First-principles data

[r2SCAN] NaLi6Au5 intermetallic (space group Immm) (remark: with spin-orbit coupling): decomposition energy (negative if stable) = 32 meV/atom
[r2SCAN+rVV10] BaCuSn3 (space group I4mm): decomposition energy (negative if stable) = -17 meV/atom, DOS at the Fermi level = 0.24 per eV per atom